DFT results

ordered ZnSe0.625Te0.375 (P3m1)
functional: HSE06 hybrid DFT
calculated energy gap: 1.45 eV

Cu4Zn5 (I4/mmm), pressure: 8 GPa
functional: DFT-LDA
D(E) averaged from about 0.2 eV below to about 0.2 eV above EF: 0.204 states/eV per atom

Sn2Pb3Se4Te (R3m)
functional: r2SCAN+rVV10
calculated direct gap Eg,dir: 0.188 eV

ZnS (P3m1), biaxially strained by +2% in the (11-20) plane
functional: DFT (PBEsol)
lowest zone-center optical phonon frequency (negative if imaginary): 27.16 cm-1
average electronic part of the relative permittivity: 6.107
static refractive index n(0) averaged over directions: 2.471
experiment: unstrained ZnS (sphalerite, F-43m): electronic permittivity = 5.2, refractive index = 2.37 (at 589 nm, mineral)